Calculated properties

formula, space group, system, method, remark, result
SnHgCa, No. 186, holes in the valence band, r²SCAN+SOC, "The undoped crystal's own electrons and holes change the coefficient by 10 μV/K or more up to 10²⁰ per cm³ at 300 K, up to 10²⁰ at 600 K and up to 10²⁰ at 900 K, and the second set's often at heavier doping and lower temperature too. Those values, of which some even have their sign reversed, hang on the overlap, and on giving electrons and holes the same relaxation time. r2SCAN can close a real gap. HSE06 gives these bands no gap", Seebeck coefficient at 900 K and a carrier concentration of 1e+18 cm⁻³ -63 μV/K; Seebeck coefficient at 900 K and a carrier concentration of 1e+19 cm⁻³ -62 μV/K; Seebeck coefficient at 900 K and a carrier concentration of 1e+20 cm⁻³ -49 μV/K; Seebeck coefficient at 900 K and a carrier concentration of 1e+21 cm⁻³ 40 μV/K
GaMgTm, No. 189, holes in the valence band, r²SCAN+SOC, "The undoped crystal's own electrons and holes change the coefficient by 10 μV/K or more up to 10²⁰ per cm³ at 300 K, up to 10²¹ at 600 K and up to 10²¹ at 900 K, and the second set's often at heavier doping and lower temperature too. Those values, of which some even have their sign reversed, hang on the overlap, and on giving electrons and holes the same relaxation time. r2SCAN can close a real gap. In the DFT code and without spin-orbit coupling, HSE06 gives these bands no gap", Seebeck coefficient at 900 K and a carrier concentration of 1e+18 cm⁻³ -38 μV/K; Seebeck coefficient at 900 K and a carrier concentration of 1e+19 cm⁻³ -38 μV/K; Seebeck coefficient at 900 K and a carrier concentration of 1e+20 cm⁻³ -34 μV/K; Seebeck coefficient at 900 K and a carrier concentration of 1e+21 cm⁻³ 27 μV/K
strontium fluorapatite (S-FAP), -, holes in the valence band, HSE06+SOC, "The holes are so heavy that they may hop rather than move in bands, which the calculation assumes", Seebeck coefficient at 900 K and a carrier concentration of 1e+18 cm⁻³ 843 μV/K; Seebeck coefficient at 900 K and a carrier concentration of 1e+19 cm⁻³ 645 μV/K; Seebeck coefficient at 900 K and a carrier concentration of 1e+20 cm⁻³ 446 μV/K; Seebeck coefficient at 900 K and a carrier concentration of 1e+21 cm⁻³ 247 μV/K
sodium triniobate, No. 72, holes in the valence band, HSE06+SOC, -, Seebeck coefficient at 900 K and a carrier concentration of 1e+18 cm⁻³ 783 μV/K; Seebeck coefficient at 900 K and a carrier concentration of 1e+19 cm⁻³ 584 μV/K; Seebeck coefficient at 900 K and a carrier concentration of 1e+20 cm⁻³ 386 μV/K; Seebeck coefficient at 900 K and a carrier concentration of 1e+21 cm⁻³ 188 μV/K
Ag8SF6, No. 148, holes in the valence band, r²SCAN+SOC, "The undoped crystal's own electrons and holes change the coefficient by 10 μV/K or more up to 10¹⁸ per cm³ at 300 K, up to 10²⁰ at 600 K and up to 10²⁰ at 900 K, and the second set's often at heavier doping and lower temperature too. Those values, of which some even have their sign reversed, hang on the gap, and on giving electrons and holes the same relaxation time. r2SCAN usually makes a gap too narrow. HSE06 gives these bands a gap of 1.08 eV", Seebeck coefficient at 900 K and a carrier concentration of 1e+18 cm⁻³ -141 μV/K; Seebeck coefficient at 900 K and a carrier concentration of 1e+19 cm⁻³ -119 μV/K; Seebeck coefficient at 900 K and a carrier concentration of 1e+20 cm⁻³ 162 μV/K; Seebeck coefficient at 900 K and a carrier concentration of 1e+21 cm⁻³ 178 μV/K
In2Cu2SeS3, No. 5, holes in the valence band, HSE06+SOC, -, Seebeck coefficient at 900 K and a carrier concentration of 1e+18 cm⁻³ 717 μV/K; Seebeck coefficient at 900 K and a carrier concentration of 1e+19 cm⁻³ 537 μV/K; Seebeck coefficient at 900 K and a carrier concentration of 1e+20 cm⁻³ 341 μV/K; Seebeck coefficient at 900 K and a carrier concentration of 1e+21 cm⁻³ 158 μV/K
ordered Ba0.8Sr0.2Te, No. 166, CB electrons, HSE06+SOC, -, Seebeck coefficient at 900 K and a carrier concentration of 1e+18 cm⁻³ -618 μV/K; Seebeck coefficient at 900 K and a carrier concentration of 1e+19 cm⁻³ -420 μV/K; Seebeck coefficient at 900 K and a carrier concentration of 1e+20 cm⁻³ -227 μV/K; Seebeck coefficient at 900 K and a carrier concentration of 1e+21 cm⁻³ -86 μV/K
AlGaBaS4, No. 125, holes in the valence band, r²SCAN+SOC, -, Seebeck coefficient at 900 K and a carrier concentration of 1e+18 cm⁻³ 746 μV/K; Seebeck coefficient at 900 K and a carrier concentration of 1e+19 cm⁻³ 547 μV/K; Seebeck coefficient at 900 K and a carrier concentration of 1e+20 cm⁻³ 350 μV/K; Seebeck coefficient at 900 K and a carrier concentration of 1e+21 cm⁻³ 163 μV/K
WAl6Sr4O16, No. 217, holes in the valence band, HSE06+SOC, -, Seebeck coefficient at 900 K and a carrier concentration of 1e+18 cm⁻³ 718 μV/K; Seebeck coefficient at 900 K and a carrier concentration of 1e+19 cm⁻³ 520 μV/K; Seebeck coefficient at 900 K and a carrier concentration of 1e+20 cm⁻³ 323 μV/K; Seebeck coefficient at 900 K and a carrier concentration of 1e+21 cm⁻³ 139 μV/K
elpasolite Cs2NaYBr6, Fm-3m, electrons, HSE06+SOC, -, Seebeck coefficient at 900 K and a carrier concentration of 1e+18 cm⁻³ -783 μV/K; Seebeck coefficient at 900 K and a carrier concentration of 1e+19 cm⁻³ -585 μV/K; Seebeck coefficient at 900 K and a carrier concentration of 1e+20 cm⁻³ -387 μV/K; Seebeck coefficient at 900 K and a carrier concentration of 1e+21 cm⁻³ -192 μV/K
cobalt phosphoselenide, No. 14, CB electrons, r²SCAN+SOC, "The undoped crystal's own electrons and holes change the coefficient by 10 μV/K or more up to 10¹⁸ per cm³ at 300 K, up to 10¹⁹ at 600 K and up to 10²⁰ at 900 K, and the second set's often at heavier doping and lower temperature too. Those values, of which some even have their sign reversed, hang on the gap, and on giving electrons and holes the same relaxation time. r2SCAN usually makes a gap too narrow. HSE06 gives these bands a gap of 0.92 eV", Seebeck coefficient at 900 K and a carrier concentration of 1e+18 cm⁻³ 90 μV/K; Seebeck coefficient at 900 K and a carrier concentration of 1e+19 cm⁻³ 53 μV/K; Seebeck coefficient at 900 K and a carrier concentration of 1e+20 cm⁻³ -226 μV/K; Seebeck coefficient at 900 K and a carrier concentration of 1e+21 cm⁻³ -180 μV/K
Al2O3, Pbcn, electrons, HSE06+SOC, -, Seebeck coefficient at 900 K and a carrier concentration of 1e+18 cm⁻³ -509 μV/K; Seebeck coefficient at 900 K and a carrier concentration of 1e+19 cm⁻³ -313 μV/K; Seebeck coefficient at 900 K and a carrier concentration of 1e+20 cm⁻³ -136 μV/K